HfZrV2Se8 (P2/m), at 2 GPa | rev-vdW-DF2 | magnetization M 0.18 μB/atom
TiZrVTe6 (Cm) | HSE06 | magnetization M 0.20 μB/atom
LaCuSb2O7Cl (P4/mmm) | HSE06 | magnetization M 0.09 μB/atom
ScMn2Al5 (I4/mmm) | LDA | magnetization M 0.00 μB/atom